First-principles data

W(110), with half a layer of O in threefold hollows (2×1), C atom (in C6H18N3Ti; bonded to 3 H and N; one of 6 alike) of the adsorbed product of the step Ti(NMe2)4 → Ti(NMe2)3* + NMe2*, coverage 0.88 per nm² / r2SCAN+rVV10 (remark: the product may have lower forms) / bond length C-H: 1.09 Å / bond length C-N: 1.47 Å / height above the adsorbate-free surface's top heavy atom: 2.0 Å
aqueous cleavage of the Ti-N bond of Ti(OOH)(OH)2-NHTi(OH)3 (a cluster model of titanium nitride in peroxide) by H3PO4, 3 additional explicit H₂O, etchant at 1 mol L⁻¹, path starting with binding of the new group at the metal center / r2SCAN-D4/SMD//B3LYP-D4 (remark: this method missed its lab check; the change with temperature is unreliable; the metal has fewer neighbors than in many solids, so may react far more easily than its film; the metal may hold too few waters; ωB97M-V's barriers on metals are below measured ones; forms with a further bridge, which can be much lower, were left out) / log10 of the Eyring rate per bond in s⁻¹ (80 °C, 1 mol/L of etchant): 5.9 / log10 of the Eyring rate per bond in s⁻¹ (160 °C, 1 mol/L of etchant): 7.4
the reaction CH3C(O)CHCCH2* → CH3CCHCCH2* + O* on Al/Cu-terminated η2-CuAl(001) (axes b < c < a) / harmonic transition-state theory on RPBE//rev-vdW-DF2 (remark: the surface itself rearranges) / log10 of the forward rate constant in s⁻¹ (200 °C): 1.1 / log10 of the forward rate constant in s⁻¹ (300 °C): 3.1 / log10 of the forward rate constant in s⁻¹ (400 °C): 4.4 / log10 of the backward rate constant in s⁻¹ (300 °C, per site at unit coverages): -0.1 / log10 of the reaction probability per collision from the gas (300 °C): 0.0
Sn-N scission by H3PO4 at an oxidized Sn nitride surface (aqueous, cluster model SnF3-NHSn(OH)3), 3 additional explicit H₂O, etchant at 1 mol L⁻¹, path starting with binding of the new group at the metal center / ωB97M-V/C-PCM//B3LYP-D4 (remark: this method missed its lab check; includes the metal's uptake of water; the metal may hold too few waters; forms with a further bridge, which can be much lower, were left out) / Gibbs energy of the reactant complex relative to the separated reactants (25 °C): -173.9 kJ/mol / Gibbs energy of the first transition state relative to the separated reactants (Sn-O forms, 25 °C): -142.8 kJ/mol / Gibbs energy of the intermediate relative to the separated reactants (with the bond whole and a new group other than water on the metal, 25 °C): -198.0 kJ/mol / Gibbs energy of the second transition state relative to the separated reactants (Sn-N breaks, 25 °C): -117.2 kJ/mol / Gibbs energy of the product complex relative to the separated reactants (25 °C): -219.1 kJ/mol